Calculated properties

* reactant adduct in the vapor-phase protolysis step WBr₅ + HCOOH → W(HCOO)Br₄ + HBr, calculated as a doublet: PBE0-D3(BJ)//ωB97X-D3(BJ) (remark: not checked against measurements; strong spin-orbit coupling is left out) ΔH(298 K) relative to separated reactants -72.6 kJ mol⁻¹
* reactant complex of the gas-phase protolysis Ni(EtCp)2 + HCOOH → Ni(EtCp)(HCOO) + EtCpH, triplet; EtCpH: 1-ethylcyclopentadiene: PBE0-D3(BJ)//ωB97X-D3(BJ) (remark: not checked against measurements) ΔH(298 K) relative to separated reactants -26.2 kJ mol⁻¹